{"compound": "orthorhombic NiO2", "space_group": "Pbcn, No. 60", "method": "r²SCAN", "net spin moment [Bohr magnetons per atom]": 0.00}
{"compound": "monoclinic AuInSn2Te8Zn2", "space_group": "C2/m, No. 12", "method": "r²SCAN+rVV10", "net spin moment [Bohr magnetons per atom]": 0.00}
{"compound": "ZnIn2Se3", "space_group": "R3m", "method": "r²SCAN", "net spin moment [Bohr magnetons per atom]": 0.00}
{"compound": "Ga6W7(PO4)6Te14", "space_group": "P3", "method": "HSE06+D3", "net spin moment [Bohr magnetons per atom]": 0.00}
{"compound": "monoclinic Be2N3P", "space_group": "Cc, No. 9", "method": "r²SCAN", "net spin moment [Bohr magnetons per atom]": 0.00}
{"compound": "TiV2Pt", "space_group": "P42/mmc", "method": "r²SCAN", "net spin moment [Bohr magnetons per atom]": 0.00}
{"compound": "rhombohedral AsNi2Sr", "space_group": "R-3m, No. 166", "method": "PBEsol", "net spin moment [Bohr magnetons per atom]": 0.00}
{"compound": "CsRh5S8", "space_group": "C2/m", "method": "r²SCAN", "net spin moment [Bohr magnetons per atom]": 0.00}